| Formula | Space group | Case | Method | Remark | Total magnetic moment per atom [μB per atom] | experimental value |
|---|---|---|---|---|---|---|
| TiAuCu2 | P4/mmm | -3% biaxial strain in the (001) plane | LDA | - | 0.00 | - |
| HgCr2S4 | Fd-3m | - | WC | doubtful: the k-mesh, or the interpolation on it, may be too coarse | 0.85 | saturation moment per atom = 0.78 μB (spinel, in a saturating field, metamagnetic, spiral order in zero field) |
| MnCl2 | C2/m | - | vdW-DF-cx | - | 0.00 | - |
| Na2Co3PdO6 | C2/m | - | PBE+U | - | 0.25 | - |
| Ag2Ni3VO8 | Cc | - | r2SCAN | - | 0.00 | - |
| siderite (FeCO3) | - | +1% biaxial strain in the (11-20) plane | r2SCAN | - | 0.80 | - |
| MnHg | Pm-3m | on the lattice of MnZn | PBE | - | 1.35 | - |
| MnCoSn2 | Fm-3m | -1.6% biaxial strain in the (111) plane | WC | not the ground state | 0.75 | - |